DFT results

When Se incorporated on the I sublattice (site 3 of 6) in trigonal MgI₂ (P3m1) (1 in 24) is calculated with LDA, the total spin moment m_s of the cell is 1.001 Bohr magnetons and the maximum site-projected spin moment is 0.376 Bohr magnetons. When a sheet of monoclinic SnPt₂S₂Se₄ (C2/m) (2 layers) is calculated with rVV10, the computed minimum vertical band gap is 0.967 eV. We ran vdW-DF on the (100) surface of MoIr4Cu3Al4 (C2) (12.2 Å film) and found that its computed electronic band gap is 0.00 eV. We ran PET-OMat-S (machine-learned potential) on orthorhombic VW₃Ir₄ (Imm2) (remark: doubtful: the cell and its end members may not have kept one structure) and found that its ΔE_mix vs. Cmmm VIr and Cmmm WIr is 15.44 meV per atom. When a sheet of SnAsTe3 (R3m) (2 layers) is calculated with r2SCAN+rVV10, the vacuum work function is 4.98 eV. We ran PBEsol on tetragonal LaFeIn₅ (P4/mmm) (remark: not the ground state) and found that its mean density of states in a window of roughly ±0.4 eV centred on E_F is 0.702 states/eV per atom, its degree of spin polarisation around E_F is -39.75 % and its maximum site-projected spin moment is 1.454 Bohr magnetons. When Ir incorporated on the Zn sublattice (site 2 of 2) in orthorhombic Zn₃V₂O₈ (Cmce) (1 in 6) is calculated with r2SCAN, the substitution energy is 3.74 eV. We ran OFR2 on MoIr3 (P63/mmc) and found that its mean density of states in a window of roughly ±0.4 eV centred on E_F is 0.641 states/eV per atom. When a neutral native P interstitial in monoclinic In₃Al₅PAs₇ (Cm) (48-atom cell) is calculated with r2SCAN, the maximum host-atom displacement is 0.872 Å. We ran WC on the (1 0 1) face of tetragonal Sc₃Cu₂Al (P4/mmm) (6.1 Å film) (remark: doubtful) and found that its mean density of states in a window of roughly ±0.2 eV centred on E_F is 1.087 states/eV per atom. When P substituting for Se in In3Se2 (R-3m) (1 in 14) is calculated with MS-B86bl, the mean density of states in a window of roughly ±0.4 eV centred on E_F is 0.295 states/eV per atom. When Ni incorporated on the Be sublattice in wurtzite BeO (P6₃mc) (1 in 36) is calculated with DD-r2SCANH (remark: doubtful: the run may have ended in a false, metastable or unconverged electronic or spin state), the computed largest gap near E_F is 3.602 eV and the computed energy gap between occupied and unoccupied states is 3.602 eV. As measured, undoped BeO (P63mc) has a band gap of 10.5 eV (300 K, average over anisotropy). When a sheet of rhombohedral Po₃Bi₂ (R-3m) (2 layers) is calculated with PBEsol+D3, the ionization potential (IP) is 4.63 eV. We ran PBEsol on a (100) film of Ta₂WB₂ (about 12 Å thick (on the ordered crystal's own axes)) and found that its computed electronic band gap is 0.00 eV. When hexagonal ZrFe₃B₂ (P6/mmm) is calculated with HSEsol, the mean density of states in a window of roughly ±0.4 eV centred on E_F is 0.417 states/eV per atom, the degree of spin polarisation around E_F is 28.60 % and the maximum site-projected spin moment is 2.604 Bohr magnetons. We ran r2SCAN on orthorhombic Y₃AsSb₂ (Fmmm) and found that its unit-cell parameter a is 6.090 Å, its lattice constant b is 6.092 Å, its unit cell dimension c is 18.23 Å, its crystal density is 5.747 g/cc, its mean nearest-neighbour distance is 2.976 Å and its mean separation ⟨d⟩ between arsenic and its 6 closest neighbors is 2.999 Å.